Computed values

Compound & Symmetry & Case & Functional & Result \\
\hline
AlAgS₂ & P3m1, no. 156 & - & HSE06 & formation energy from the elements -0.83 eV per atom \\
TaSi₃C₄ & Amm2, no. 38 & P = 12 GPa & r2SCAN & calculated band gap 0.00 eV \\
Ni₃CoGe₂ & P4mm, no. 99 & - & r2SCAN & 589 nm reflectivity 54.39 %; refractive index at 589 nm 3.386; k (589 nm) 3.234; refractive index at 193 nm 1.412; k (193 nm) 2.110 \\
Na₃Ba₃Sb₂Bi & P6̄2m, no. 189 & - & HSE06 & lattice parameter along the a axis 8.564 angstrom; lattice parameter c 5.080 angstrom; D_calc 4.804 g cm⁻³; mean nearest-neighbour (NN) spacing 3.397 angstrom; smallest first-neighbour distance of bismuth 3.286 angstrom; first-shell Bi bond distance (max.) 3.604 angstrom \\
RbAsH4 & C2 & - & AFQMC & cohesive energy of the solid 2.171 eV per atom \\
Ru₃Ba₂O₈ & C2/m, no. 12 & biaxial ε_∥ = -3.6%, (001) plane & r2SCAN & first-shell O bond distance (max.) 2.101 angstrom; strain perpendicular to the (001) plane 4.267 % \\
CuTa₃ & Cmmm, no. 65 & P = 8 GPa & PBEsol+SOC & atomic volume 15.6 Å³ per atom \\
GaW₂C & P6₃/mmc, no. 194 & - & PBEsol & formation energy from the elements 0.01 eV per atom \\
In₄Ga₃As₄Sb₃ & R3m, no. 160 & - & SOGGA11 & atomic volume 29.0 Å³ per atom \\
GaNiTa & F4̄3m, no. 216 & - & PBEsol & atomic volume 15.2 Å³ per atom \\
V₂MgO₅ & Cmcm, no. 63 & applied [001]–[100] shear of +2.25% & HSE06 & calculated band gap 3.47 eV \\
Hf2ZrPd4Ge2Si2 & Immm & - & r2SCAN & atomic volume 16.3 Å³ per atom \\